According to r2SCAN meta-GGA, Sr2CuIn3 (space group Cm) has a plasma frequency of 3.41 eV, a vF,rms of 4.37 ×10⁵ m/s, a product of electrical resistivity ρ and carrier mean free path λ of 22.0 ×10⁻¹⁶ Ω m², a lowest plasma frequency ωp of 2.74 eV, a max. plasma freq. of 4.09 eV and a figure of merit ρλ along the optimal transport axis of 16.2 ×10⁻¹⁶ Ω m².
According to r2SCAN meta-GGA, La3Ga2Sn2 (space group Immm) has a nearest-neighbour Ga–Ga distance of 2.43 Å, a nearest-neighbour bond length d(Ga–Sn) of 2.70 Å, a nearest-neighbour bond length d(La–Sn) of 3.31 Å and a nearest-neighbour bond length d(La–Ga) of 3.34 Å.
At the r2SCAN meta-GGA level, cubic Zr-Ag-In compound Zr6AgIn (space group Pm-3) shows a Bader volume averaged over Zr sites of 19.7 Å3, a Bader volume averaged over Ag sites of 27.4 Å3 and a Bader volume averaged over In sites of 28.7 Å3.
At the r2SCAN meta-GGA level, tetragonal Hf-Mo-Zn compound Hf2MoZn (space group P4/mmm) shows a plasma frequency of 4.77 eV, a vF,rms of 4.31 ×10⁵ m/s, a product of electrical resistivity ρ and carrier mean free path λ of 9.86 ×10⁻¹⁶ Ω m², a lowest plasma frequency ωp of 4.10 eV, a max. plasma freq. of 5.88 eV and a figure of merit ρλ along the optimal transport axis of 6.31 ×10⁻¹⁶ Ω m².
At the r²SCAN+rVV10 level, monoclinic ordered Ta0.5Nb0.5S2 (space group Pm) shows a nearest-neighbour bond length d(Ta–S) of 2.46 Å and a nearest-neighbour bond length d(Nb–S) of 2.48 Å.
According to r2SCAN meta-GGA, tetragonal Ba-Pt-Au-Sn compound Ba2PtAu3Sn4 (space group P-4m2) has a Bader volume averaged over Ba sites of 26.7 Å3, a Bader volume averaged over Pt sites of 26.9 Å3, a Bader volume averaged over Au sites of 27.9 Å3 and a Bader volume averaged over Sn sites of 23.6 Å3.
According to r2SCAN meta-GGA, hexagonal NiAuSe2 (nickel gold selenide) (space group P6_3/mmc) has a reflectance (λ = 450 nm) of 32 %, a reflectance (λ = 550 nm) of 42 %, a reflectance (λ = 633 nm) of 35 % and a reflectance (λ = 650 nm) of 33 %.
According to r2SCAN meta-GGA, orthorhombic Mg-Mo-Ga compound Mg2MoGa3 (space group Cmcm) has a resistivity–mean free path product along the worst axis of 29.7 ×10⁻¹⁶ Ω m².
At the HSE06 hybrid DFT level, triclinic MgMnV(PO4)2F2 (space group P1) shows a calculated band gap of 2.1 eV.
At the r2SCAN meta-GGA level, Ir6Zn5Ga (space group Immm) shows an interband imaginary permittivity ε″ at 3 eV of 12 and an interband imaginary permittivity ε″ at 5 eV of 5.5.
At the r2SCAN meta-GGA level, monoclinic Mg-Pd-Ga compound Mg3Pd2Ga4 (space group C2/m) shows a second-order elastic constant C44 of 27.8 GPa, a second-order elastic constant C55 of 59.4 GPa, a second-order elastic constant C66 of 35.0 GPa, a second-order elastic constant C15 of -18.8 GPa, a second-order elastic constant C25 of -16.6 GPa and a second-order elastic constant C35 of -8.8 GPa.
According to r²SCAN+rVV10, rhombohedral K4Y3PaTe8 (potassium yttrium protactinium telluride) (space group R-3m) has a magnitude of the Pa spin magnetic moment with spin-orbit coupling of 1.30 Bohr magnetons.
According to r²SCAN+rVV10, rhombohedral CaHfSb2 (calcium hafnium antimonide) (space group R-3m) has a mean imaginary dielectric constant ε₂ due to interband transitions at wavelengths of 800 to 2500 nm of 14.
At the r²SCAN+rVV10 level, orthorhombic Ca3Bi2F (calcium bismuth fluoride) (space group Pnma) shows a density of states at the Fermi energy including spin-orbit interaction of 0.18 per eV per atom.
At the r2SCAN meta-GGA level, hexagonal Hf-Zr-Ti compound HfZrTi (space group P6_3/mmc) shows a second-order elastic constant C11 of 163 GPa, a second-order elastic constant C12 of 51.2 GPa, a second-order elastic constant C13 of 51.4 GPa, a second-order elastic constant C33 of 237 GPa and a second-order elastic constant C44 of 56.4 GPa.
According to r2SCAN meta-GGA, BaCoSn3 (space group I4mm) has a magnitude of the Co spin magnetic moment with spin-orbit coupling of 0.75 Bohr magnetons.
At the r²SCAN+rVV10 level, tetragonal Cs2OsCl5F (space group I4mm) shows a volume per atom of 28 A^3/atom.
At the r²SCAN+rVV10 level, trigonal CsRbB2Br8 (space group P-3) shows an electron effective mass m* of 0.53 m_e.
At the r2SCAN meta-GGA level, tetragonal ordered In2.5Ga0.5Sn2 (space group P4/mmm) shows a L* value of 94, a CIELAB a* of 3, a b* (CIELAB color) of -2 and a metric chroma C*ab of 4.
At the r²SCAN+rVV10 shifted to the HSE06 gap level, monoclinic CH6GeI3N3 (space group P2_1/c) shows a direct optical absorption onset E_onset at 1 μm⁻¹ of 3.53 eV, a calculated offset of the absorption onset above the band gap of 0.28 eV, a direct optical absorption onset E_onset at 10 μm⁻¹ of 3.87 eV, a direct optical absorption coefficient α at λ = 589 nm of 0.00 per μm and an ideal PCE at 0.5 μm absorber thickness (direct transitions only) of 1.1 %.
At the r2SCAN meta-GGA level, rhombohedral NaCrSeS (space group R3m) shows an electron effective mass m* of 0.65 m_e.
At the r²SCAN+rVV10 level, monoclinic ordered Hf0.5Ti0.5S2 (space group P2/m) shows a mean Bader effective charge QB of Hf of 2.21 e, a mean Bader effective charge QB of Ti of 1.88 e and a mean Bader effective charge QB of S of -1.02 e.
At the r2SCAN meta-GGA level, tetragonal Y-Ni-Cu compound Y5Ni2Cu (space group I4/mcm) shows a heat of formation of -0.2 eV/atom.
At the r2SCAN meta-GGA level, monoclinic InHS (space group C2/m) shows a bandgap (r2SCAN, SOC not included) of 2.08 eV.